Calculated properties

Q: What does r2SCAN give for Cr<sub>2</sub>VS<sub>4</sub> (C2/m, monoclinic) (at T = 300 K)?
A: The cubic force at classical thermal amplitudes (% of harmonic) is 16, the % of heat-carrying phonon scattering from 4ph processes is 4 and the wave-like tunneling share of κ<sub>L</sub> in percent is 1.

Q: What does r2SCAN give for NiAs-type MgSe (at T = 600 K)?
A: The cubic force at classical thermal amplitudes (% of harmonic) is 25, the % of heat-carrying phonon scattering from 4ph processes is 16 and the wave-like tunneling share of κ<sub>L</sub> in percent is 9.

Task: estimate the r2SCAN result for YMnAlS4 (Imma) (at 300 K).
Answer: cubic force at classical thermal amplitudes (% of harmonic) 20, % of heat-carrying phonon scattering from 4ph processes 11 and wave-like tunneling share of κ<sub>L</sub> in percent 8

Q: What does r²SCAN+rVV10 give for BiGeTe3 (C2/m) (at 300 K)?
A: The cubic force at classical thermal amplitudes (% of harmonic) is 24, the % of heat-carrying phonon scattering from 4ph processes is 12 and the wave-like tunneling share of κ<sub>L</sub> in percent is 12.

Q: What does r2SCAN give for Na<sub>3</sub>AlAs<sub>2</sub> (Ibam, orthorhombic) (at T = 300 K)?
A: The cubic force at classical thermal amplitudes (% of harmonic) is 23, the % of heat-carrying phonon scattering from 4ph processes is 18 and the wave-like tunneling share of κ<sub>L</sub> in percent is 17.

Q: What does r²SCAN+rVV10 give for chalcopyrite ZnSnSb<sub>2</sub> (at T = 600 K)?
A: The cubic force at classical thermal amplitudes (% of harmonic) is 27, the % of heat-carrying phonon scattering from 4ph processes is 26 and the wave-like tunneling share of κ<sub>L</sub> in percent is 4.

Task: estimate the r²SCAN+rVV10 result for NaNdSe<sub>2</sub> (R-3m, rhombohedral) (at T = 300 K).
Answer: cubic force at classical thermal amplitudes (% of harmonic) 22, % of heat-carrying phonon scattering from 4ph processes 13 and wave-like tunneling share of κ<sub>L</sub> in percent 3

Task: estimate the r2SCAN result for BaCuO<sub>2</sub> (Cmcm, orthorhombic) (at T = 300 K).
Answer: cubic force at classical thermal amplitudes (% of harmonic) 20, % of heat-carrying phonon scattering from 4ph processes 6 and wave-like tunneling share of κ<sub>L</sub> in percent 3

Q: What does r²SCAN+rVV10 give for mitrofanovite Pt<sub>3</sub>Te<sub>4</sub> (at T = 600 K)?
A: The cubic force at classical thermal amplitudes (% of harmonic) is 25, the % of heat-carrying phonon scattering from 4ph processes is 11 and the wave-like tunneling share of κ<sub>L</sub> in percent is 2.

Q: What does r²SCAN+rVV10 give for Mg3Te2Se (Cc) (at 300 K)?
A: The cubic force at classical thermal amplitudes (% of harmonic) is 23, the % of heat-carrying phonon scattering from 4ph processes is 15 and the wave-like tunneling share of κ<sub>L</sub> in percent is 1.

Q: What does r²SCAN+rVV10 give for Cd<sub>4</sub>Te<sub>3</sub>Se (P-43m, cubic) (at T = 300 K)?
A: The cubic force at classical thermal amplitudes (% of harmonic) is 24, the % of heat-carrying phonon scattering from 4ph processes is 30 and the wave-like tunneling share of κ<sub>L</sub> in percent is 4.

Q: What does r2SCAN give for CuFe<sub>2</sub>Rh<sub>3</sub>S<sub>8</sub> (R3m, rhombohedral) (at T = 600 K)?
A: The cubic force at classical thermal amplitudes (% of harmonic) is 24, the % of heat-carrying phonon scattering from 4ph processes is 10 and the wave-like tunneling share of κ<sub>L</sub> in percent is 5.

Q: What does r2SCAN give for BiIn<sub>2</sub>IrO<sub>8</sub> (Cmmm, orthorhombic) (at T = 300 K)?
A: The cubic force at classical thermal amplitudes (% of harmonic) is 14, the % of heat-carrying phonon scattering from 4ph processes is 10 and the wave-like tunneling share of κ<sub>L</sub> in percent is 2.

Q: What does r2SCAN give for SrTiN<sub>2</sub> (P4/nmm, tetragonal) (at T = 600 K)?
A: The cubic force at classical thermal amplitudes (% of harmonic) is 19, the % of heat-carrying phonon scattering from 4ph processes is 12 and the wave-like tunneling share of κ<sub>L</sub> in percent is 7.

Task: estimate the r2SCAN result for Cu2MgSn3S8 (R-3m) (at 300 K).
Answer: cubic force at classical thermal amplitudes (% of harmonic) 17, % of heat-carrying phonon scattering from 4ph processes 17 and wave-like tunneling share of κ<sub>L</sub> in percent 15

Q: What does r²SCAN+U give for tetragonal spinel ZnMn<sub>2</sub>O<sub>4</sub> (at T = 600 K)?
A: The cubic force at classical thermal amplitudes (% of harmonic) is 22, the % of heat-carrying phonon scattering from 4ph processes is 11 and the wave-like tunneling share of κ<sub>L</sub> in percent is 8.

Task: estimate the r²SCAN+U result for VB4O7 (Cmcm) (at 600 K).
Answer: cubic force at classical thermal amplitudes (% of harmonic) 14, % of heat-carrying phonon scattering from 4ph processes 5 and wave-like tunneling share of κ<sub>L</sub> in percent 10

Q: What does r²SCAN+rVV10 give for Na<sub>2</sub>TeBr<sub>6</sub> (R-3, rhombohedral) (at T = 300 K)?
A: The cubic force at classical thermal amplitudes (% of harmonic) is 24, the % of heat-carrying phonon scattering from 4ph processes is 18 and the wave-like tunneling share of κ<sub>L</sub> in percent is 17.

Q: What does r²SCAN+U give for CoTi<sub>4</sub>(PO<sub>4</sub>)<sub>6</sub> (R-3, rhombohedral) (at T = 600 K)?
A: The cubic force at classical thermal amplitudes (% of harmonic) is 19, the % of heat-carrying phonon scattering from 4ph processes is 30 and the wave-like tunneling share of κ<sub>L</sub> in percent is 57.

Task: estimate the r2SCAN result for tetragonal SrMoO<sub>4</sub> (at T = 600 K).
Answer: cubic force at classical thermal amplitudes (% of harmonic) 20, % of heat-carrying phonon scattering from 4ph processes 15 and wave-like tunneling share of κ<sub>L</sub> in percent 20

Q: What does r2SCAN give for CsAc<sub>3</sub>F<sub>10</sub> (Fm-3m, cubic) (at T = 300 K)?
A: The cubic force at classical thermal amplitudes (% of harmonic) is 21, the % of heat-carrying phonon scattering from 4ph processes is 22 and the wave-like tunneling share of κ<sub>L</sub> in percent is 30.

Task: estimate the r²SCAN+rVV10 result for BaCa2Te3 (P-3m1) (at 300 K).
Answer: cubic force at classical thermal amplitudes (% of harmonic) 21, % of heat-carrying phonon scattering from 4ph processes 10 and wave-like tunneling share of κ<sub>L</sub> in percent 2

Q: What does r2SCAN give for Mg<sub>3</sub>WO<sub>6</sub> (R-3, rhombohedral) (at T = 300 K)?
A: The cubic force at classical thermal amplitudes (% of harmonic) is 15, the % of heat-carrying phonon scattering from 4ph processes is 8 and the wave-like tunneling share of κ<sub>L</sub> in percent is 22.

Task: estimate the r²SCAN+rVV10 result for BSe (R-3m, rhombohedral) (at T = 600 K).
Answer: cubic force at classical thermal amplitudes (% of harmonic) 17, % of heat-carrying phonon scattering from 4ph processes 11 and wave-like tunneling share of κ<sub>L</sub> in percent 0.00

Q: What does r²SCAN+rVV10 give for Al<sub>2</sub>BiAs (I-42d, tetragonal) (at T = 300 K)?
A: The cubic force at classical thermal amplitudes (% of harmonic) is 17, the % of heat-carrying phonon scattering from 4ph processes is 11 and the wave-like tunneling share of κ<sub>L</sub> in percent is 1.

Q: What does r²SCAN+rVV10 give for Tl<sub>2</sub>CdGeTe<sub>4</sub> (I-42m, tetragonal) (at T = 300 K)?
A: The cubic force at classical thermal amplitudes (% of harmonic) is 22, the % of heat-carrying phonon scattering from 4ph processes is 28 and the wave-like tunneling share of κ<sub>L</sub> in percent is 21.

Task: estimate the r2SCAN result for Ga<sub>2</sub>Si<sub>2</sub>O<sub>7</sub> (P2<sub>1</sub>/c, monoclinic) (at T = 300 K).
Answer: cubic force at classical thermal amplitudes (% of harmonic) 13, % of heat-carrying phonon scattering from 4ph processes 6 and wave-like tunneling share of κ<sub>L</sub> in percent 4

Q: What does r2SCAN give for Sr<sub>2</sub>Zr<sub>7</sub>O<sub>16</sub> (R-3, rhombohedral) (at T = 600 K)?
A: The cubic force at classical thermal amplitudes (% of harmonic) is 19, the % of heat-carrying phonon scattering from 4ph processes is 8 and the wave-like tunneling share of κ<sub>L</sub> in percent is 28.

Task: estimate the r2SCAN result for La<sub>2</sub>Si<sub>2</sub>O<sub>7</sub> (P1, triclinic) (at T = 300 K).
Answer: cubic force at classical thermal amplitudes (% of harmonic) 14, % of heat-carrying phonon scattering from 4ph processes 11 and wave-like tunneling share of κ<sub>L</sub> in percent 15

Task: estimate the r2SCAN result for MgZn<sub>2</sub>O<sub>3</sub> (Cc, monoclinic) (at T = 300 K).
Answer: cubic force at classical thermal amplitudes (% of harmonic) 21 and % of heat-carrying phonon scattering from 4ph processes 7

Q: What does r2SCAN give for rhombohedral CaUO<sub>4</sub> (at T = 600 K)?
A: The cubic force at classical thermal amplitudes (% of harmonic) is 18, the % of heat-carrying phonon scattering from 4ph processes is 8 and the wave-like tunneling share of κ<sub>L</sub> in percent is 11.

Q: What does r²SCAN+rVV10 give for Ga<sub>4</sub>SbAs<sub>3</sub> (P-43m, cubic) (at T = 300 K)?
A: The cubic force at classical thermal amplitudes (% of harmonic) is 17, the % of heat-carrying phonon scattering from 4ph processes is 11 and the wave-like tunneling share of κ<sub>L</sub> in percent is 1.